First-principles data

| Formula | Space group | Functional | Longitudinal speed of sound in a polycrystal [km/s] | Transverse speed of sound in a polycrystal [km/s] | Elastic Debye temperature [K] | experiment |
|---|---|---|---|---|---|---|
| simple cubic arsenic | - | r2SCAN+rVV10 | 4.820 | 2.665 | 327.5 | As (rhombohedral, R-3m): Debye temperature = 275 K (298 K, calorimetric) |
| InP4Y3 | Pm-3m, cubic | PET-MAD-S 1.6 (machine-learned potential) | 5.435 | 3.092 | 361.2 | - |